First-principles data

According to r2SCAN+rVV10//rev-vdW-DF2, a (213)-oriented surface of molybdenum disilicide (MoSi2) [I4/mmm, tetragonal] (axes: 3.2 × 3.2 × 7.9 Å) (remark: not checked against measurements) has a γ_surf of 2.82 J m⁻². According to ωB97M-V/SMD//B3LYP-D4, the third transition state in the aqueous cleavage of the Si-N bond of Si(NH2)2-NH in the ring Si(NH2)2NH(SiH2NH)2 (a cluster model of silicon nitride) by HF with H3O⁺ (3 further explicit waters, etchant at 1 mol/L, its parts already together, associative path; at this point: 2 H transfers) has a WBI of the Si–N bond to the leaving group of 0.64, a central Si atomic charge (IAO) of 1.76 e and a q_IAO(leaving N) of -1.19 e. At the r2SCAN+rVV10 level, paired Sr_Hf and V_O at the 180° DW on (010) in o-HfO2 (Pca2_1) (no sign change of the tetragonal X_2⁻ mode, polar layers in register, net charge 0, defect at fractional positions (0, 0, 0) and (0.25, -0.25, 0.25) of the nonpolar parent, O site with CN = 3, wall area 53 Å² per defect, wall migration by the shift-inside path (O stays in its cation tetrahedron)) (remark: not checked against measurements; the defect partly reverses its neighbours; the defect changes its form as the wall passes; a layer can be half reversed, so the wall's places are only nominal; an upper bound) shows a barrier to the wall stepping through the defect in the more favourable direction of 0.070 eV, an energy barrier for the domain wall to step through the defect in the harder direction of 1.862 eV, an overall energy barrier for the domain wall to pass the defect, easier direction of 0.920 eV and a maximum cumulative energy rise as the domain wall passes the defect, harder direction of 2.000 eV. At the r2SCAN + T-matrix and Boltzmann transport level, interstitial Li in MgO [Fm-3m] (charge +1, no free-carrier scattering, 1e20 defects/cm³) (remark: this method missed its lab check on dopants that give free carriers; the defect's scattering is probably a little low) shows a lattice thermal conductivity κ_L at room temperature with the defect modeled as a massless force-constant perturbation of 42.8 W m⁻¹ K⁻¹. At the r2SCAN level, Sb-substituted 3C-SiC (F-43m) at a doping level of 3.0×10²¹ atoms/cm³ (6.25% of C lattice positions) (periodically repeated neutral dopants, lattice constants fixed at the undoped r2SCAN values, no SOC) (remark: not checked against measurements) shows a Fermi level relative to the conduction band minimum in the rigid-band model of the undoped host with the same number of electrons of 0.960 eV and a density of states at the Fermi energy for a rigid-band model of the pristine host with equal electron density of 5.6e+21 per eV per cm³. At the transition-state theory on r2SCAN+rVV10 level, the reaction HfI4 → HfI3* + I* on non-crystalline Al2O3 with 7.2 surface OH groups per square nanometer (in-plane cell area 1.11 nm², pressure of the gas 10 Pa) (remark: this method missed its lab check on sticking probabilities; includes a surface proton's move; one patch of a glass that a learned potential made; other bonds change too; the product can fall back, so it assumes a further step that takes 1 s; the slab has a lower form) shows a log10(net TOF / s⁻¹) at 150 °C, without competing reactions of -2.7, a log10(net TOF / s⁻¹) at 250 °C, without competing reactions of -2.2, a log10(net TOF / s⁻¹) at 350 °C, without competing reactions of -1.9 and a log10(net TOF / s⁻¹) at 450 °C, without competing reactions of -1.7. At the a mean-field microkinetic model on rev-vdW-DF2 (worse than guessing on published processes) level, thermal ALD of CoSi2 on Si-terminated CoSi2(111) using Co(CH2CHCH2)(CO)3, Si2Cl6 and H2 in sequence (doses: 10 Pa for 2 s then 100 Pa for 10 s then 100 Pa for 10 s, with 5 s purges) (remark: this model missed its lab check; growth from the precursor alone may be false; the model has no sink for the precursor's carbon, so any that stays limits growth; unlimited, CVD-like growth from an endless supply of gas, off the film's composition, with solid C favoured) shows a net Co loading per cycle at T = 300 °C of 1.4 atoms/nm², a net Si loading per cycle at T = 300 °C of 0.092 atoms/nm², a net Co loading per cycle at T = 400 °C of 9.1 atoms/nm² and a net Si loading per cycle at T = 400 °C of 0.27 atoms/nm². At the ωB97M-V//ωB97X-D3(BJ) level, gaseous Ru(O2CH) (name: (formato)ruthenium) (remark: the doublet is spin-contaminated, so the true gap may differ much) shows a change in electronic energy from quartet to doublet of 0.38 eV. According to ωB97M-V//ωB97X-D3(BJ), the gas-phase dissociation MoO2(acac) → MoO(acac) + O (acac: acetylacetonato) (remark: not checked against measurements; a ground state's spin is unsure) has an energy required to break the bond at T = 0 K of 6.37 eV. According to HSE06 ΔSCF on r2SCAN+rVV10 geometries, a Hf atom (in C9H17HfN2; bonded to 2 N and 5 C, and to 2 Si of the surface) of the adsorbed product of the step HfCp(NMe2)3 → Hf(C5H5)(NMe2)2* + NMe2* on clean (100) surface of silicon with p(2×2) ordering of buckled dimers (surface coverage 0.85 nm⁻²) (remark: its lab check passed, but had no case like this; its calibration, in a metal, may not carry over; the product may have lower forms; less sure, as electrons probably drifted into a level that the hole pulls down; less sure for a transition metal in a compound) has a Hf 4f7/2 binding energy (referenced to the vacuum level of the adsorbate-free surface, calibrated to one measured line) of 21.02 eV. At the HSE06 + one-dimensional multiphonon theory level, the Zn_Ga–O_P complex in gallium phosphide (GaP) (overall spin moment 0 μB when the defect charge is 0, 1 μB when it is -1) (remark: one charge is never the lowest (negative U); one vibration describes it poorly; such values missed their lab check badly, and real capture can be far faster) shows an electron trapping cross-section at room temperature, direct multiphonon mechanism, trap charge 0 before capture of 7.8e-15 cm², an electron trapping cross-section at 150 K, direct multiphonon mechanism, trap charge 0 before capture of 9.5e-15 cm², an electron trapping cross-section at 450 K, direct multiphonon mechanism, trap charge 0 before capture of 8e-15 cm², a direct multiphonon electron capture coefficient at room temperature for the defect in charge state 0 of 1.5e-07 cm³/s and an apparent activation energy for thermally activated electron capture, from σ_n(T) near 300 K, capture at charge 0 of 0.00 eV. At the r2SCAN level, interstitial Ta in monoclinic HfO2 [P21/c] (net spin 1 μB at charge +4 and 0 μB at charge +3) (remark: the spin is unsure) shows a generalised configuration coordinate offset ΔQ between the +4 and +3 charge states of 1.85 amu^½ Å and a largest atom displacement on changing charge state, +4/+3 of 0.10 Å. According to r2SCAN, vacancy-mediated migration of manganese in titanium nitride (TiN) [Fm-3m, cubic] (occupying the N lattice site, associated with a missing N atom) has a manganese Bader net charge in the minimum-energy state of -0.93 e, a m_Mn, lowest-energy state of 0.0 μ_B, a relaxation volume in the lowest-energy state of 9.8 Å³, a d_min(Mn-Ti) in the lowest-energy configuration of 2.04 Å and a d_min(Mn-N) in the lowest-energy configuration of 2.18 Å. According to scalar-relativistic CCSD(T), an isolated neutral P–Pb atom pair (lowest state found, impact parameter b = 0, vs. E_cm) (remark: not checked against measurements) has a minimum approach distance at an energy of 300 eV of 0.847 Å and a minimum approach distance at an energy of 1000 eV of 0.604 Å. At the B3LYP-D4/C-PCM with no outer waters level, aqueous [Fe(C2H3N3)2(H2O)4]³⁺ (octahedral, sextet, ligand bound by 2 ring N, protonated at ring N ×2; ligand, in any protonation state: 1,2,4-triazole) shows a length of the O–H bond to the most positive H atom of 0.974 Å, an E_ZPE of 588.1 kJ/mol and a coordination number of the Fe center of 6. At the ωB97M-V//PBE0-D3(BJ) level, the gas-phase reaction GeCp2 + H2O → GeCp(OH) + CpH (remark: not checked against measurements; the barrier from the reactants' complex may be much higher) shows a single-step enthalpy of the transition state relative to separated reactants at 298 K of 50.1 kJ/mol, a ΔG‡ (298 K, 1 bar), one step, relative to separated reactants of 98 kJ/mol, a ΔG‡ (500 K, 1 bar), one step, relative to separated reactants of 131 kJ/mol and a ΔG‡ (700 K, 1 bar), one step, relative to separated reactants of 164 kJ/mol. According to r2SCAN, a Si dangling bond (backed by two N and one O) with Sb in place of the Si near the interface of SiO2 on Si3N4 (0.7 Å into the a-Si3N4 from interface 2) (remark: one site in one model; not checked against measurements) has a passivation reaction energy (negative if exothermic) exchanging atoms with rhombohedral Sb and Si (Fermi level at mid-gap of amorphous Si3N4) of 1.14 eV. According to ωB97M-V//ωB97X-D3(BJ), the gas-phase oxidative addition Ru(CO)4 + CH4 → RuH(CH3)(CO)4 (remark: this method missed its lab check on transition metals' reaction enthalpies) has a ΔH_r(T = 298 K) of -36.5 kJ/mol, a Gibbs free energy of reaction at 100 °C and 1 bar of 16.2 kJ/mol, a Gibbs free energy of reaction at 200 °C and 1 bar of 30.4 kJ/mol, a Gibbs free energy of reaction at 300 °C and 1 bar of 44.4 kJ/mol and a Gibbs free energy of reaction at 400 °C and 1 bar of 58.3 kJ/mol. According to r2SCAN on HSE06 geometries, the N_i–P_Si complex in 4H-silicon carbide (4H polytype, charge +1, spin 1/2, on the quasi-cubic site of Si, about C1 symmetry, nucleus: P with 4 C at 1.73 to 1.82 Å, part of the defect, 1.73 Å from the atom with the most spin) (remark: the isotropic part lacks core polarization) has a ³¹P Fermi contact hyperfine constant of -74.3 MHz and a dipolar ³¹P hyperfine coupling T (A∥ = A_iso + 2T) of -3.79 MHz. According to RPBE on rescaled rev-vdW-DF2 geometries, Cu in place of one Ir atom 0.7 Å below the stepped Ir(211) surface (remark: the same calculation in rev-vdW-DF2 missed its lab check on pure metals) has a substitutional formation energy E_form (Cu supplied by solid copper, Ir removed to solid iridium) of 0.03 eV and an energy of segregation from the corresponding site 4.6 Å deep to this site (negative if favorable) of -0.51 eV. According to r2SCAN-D4//ωB97X-D3(BJ), the gas-phase dissociative ionization e⁻ + InMe2(CH2Ph) → InMe(CH2Ph)⁺ + CH3 + 2 e⁻ (remark: not checked against measurements) has a thermochemical threshold at 0 K of 8.19 eV. At the scalar-relativistic ωB97M-V level, an isolated neutral He–Sc atom pair (lowest-lying state found, measured from the free-atom dissociation limit) (remark: not checked against measurements) shows a two-body interaction energy at 2 Å separation of 0.590 eV, a two-body interaction energy at 2.2 Å separation of 0.436 eV, a two-body interaction energy at 2.4 Å separation of 0.323 eV, a two-body interaction energy at 2.6 Å separation of 0.231 eV, a two-body interaction energy at 2.8 Å separation of 0.158 eV and a two-body interaction energy at 3 Å separation of 0.104 eV. At the PBE0-D3(BJ)/SMD//B3LYP-D4 level, Cl2-induced Ge–Ge bond oxidation in a GeH2(GeH3)-GeH3 cluster modeling elemental Ge under aqueous conditions (3 additional explicit water molecules, 1 M etchant, single-step oxidation) (remark: this method missed its lab check; the change with temperature is unreliable; ωB97M-V's barriers for Ge and SiGe are far above those from measured etch rates) shows a log10(k_Eyring/s⁻¹) per bond at 80 °C with 1 mol/L etchant of 0.7. At the HSE06 level, a missing Si atom close to the Si4O5N2/Si(001) heterointerface (8.9 Å into the Si from interface 2, at a site bonded to 4 Si) (remark: one site in one model; a nearby site is lower; a lower state of another sort isn't counted; a broken-symmetry spin state; this method missed its lab check) shows a vertical trap level E_T − E_V(Si) for charge +1 → 0 of 0.28 eV, a structural relaxation energy after vertical charging, q = +1 to q = 0 of 0.21 eV, a vertical trap level E_T − E_V(Si) for charge 0 → +1 of -0.06 eV, a structural relaxation energy after vertical charging, q = 0 to q = +1 of 0.14 eV and a mass-weighted structural difference between the equilibrium geometries in charge states +1 and 0 of 4.1 amu^½ Å. At the rev-vdW-DF2 level, free-standing 2H-MoTe2 monolayer with Ir at the Mo site (remark: such values missed their lab check) shows a trap level E_t − E_v (1-/0) of 1.23 eV, a trap depth E_c − E_t (1-/0) of -0.12 eV and a (0/-1) transition level referenced to vacuum of -3.85 eV. At the ωB97M-V without VV10//ωB97X-D3(BJ) level, gaseous Ni(CO)2(thf) (name: dicarbonyl(tetrahydrofuran)nickel) (remark: not checked against measurements) shows a static isotropic electronic polarizability α_iso of 16.3 Å³. At the LAK on r2SCAN geometries level, an O vacancy (charge +1; the missing O was bonded to 2 In and 2 Ga; nearest metals Ga at 1.9 Å, In at 2.0 Å, In at 2.6 Å, Ga at 2.7 Å and Zn at 3.0 Å) in amorphous In-Ga-Zn oxide (In:Ga:Zn = 2:3:1) (remark: not checked against measurements; a learned potential made the glass; this form is never the stable one in HSE06) shows a standard deviation σ of the entire In, Ga and H hyperfine pattern in ESR of 137.5 mT, a root-mean-square width of the entire electron spin resonance spectrum arising from indium, gallium and hydrogen hyperfine interactions (neglecting the nucleus that broadens it most) of 47.3 mT and a normalized participation ratio of the spin density (~170-atom cell) of 0.050. At the B3LYP-D4/C-PCM level, the 2nd Si-N scission intermediate (Si nitride model cluster: Si(NH2)2(OH)-NHSiH3, etching species: NH2O⁻, solvent: water) (3 further explicit waters, etchant at 1 mol/L, associative path; at this point: adduct) shows a Si(central)–N(leaving) bond length of 2.180 Å. At the r2SCAN level, the Y_Zn defect in zinc oxide (ZnO) (charge state +1) (remark: such values missed their lab check, which had only other elements) shows an initial-state Zn 2p core-level shift (CLS) in binding energy vs. pristine bulk, mean over 3 atoms 3.2 Å from the defect centre of 0.57 eV, an initial-state Zn 2p core-level shift (CLS) in binding energy vs. pristine bulk, mean over 6 atoms 3.3 Å from the defect centre of 0.51 eV and an initial-state Zn 2p core-level shift (CLS) in binding energy vs. pristine bulk, mean over 2 atoms 3.4 Å from the defect centre of 0.52 eV. At the ωB97M-V/SMD//B3LYP-D4 level, the first transition state in the aqueous cleavage of the Si-N bond of Si(NH2)2F-NH2 (a cluster model of silicon nitride) by HF2⁻ (3 further explicit waters, etchant at 1 mol/L, associative path; at this point: Si-F forms) shows a WBI of the Si–N bond to the leaving group of 0.88, a central Si atomic charge (IAO) of 1.88 e, a q_IAO(leaving N) of -1.05 e and a bond order (Wiberg) of the nascent Si–F bond of 0.07. At the rev-vdW-DF2//r2SCAN+rVV10 level, the reaction HfCl4 → HfCl3* + Cl* at a full inhibitor layer of benzotriazole (bound by benzotriazole → C6H4N3* + ½ H2; 4.7 per nm²) on bare Cu(111) slab (simulation cell cross-section 1.48 nm²) (remark: not checked against measurements) shows an energy change of reaction from isolated reactants to adsorbed products of 2.31 eV. According to PBE0-D3(BJ), gaseous Fe(iPr-amd)3 (iPr-amd: N,N'-diisopropylacetamidinato) (remark: a ground state's spin is unsure) has a μ of 0.16 D, a highest occupied molecular orbital eigenvalue, ε_HOMO of -5.18 eV, a calculated HOMO–LUMO gap of 3.58 eV, a vibrational zero-point energy of 1927.7 kJ/mol, a S⦵(298 K) of 978 J/(mol K) and a harmonic wavenumber of the most intense infrared absorption of 1579 cm⁻¹.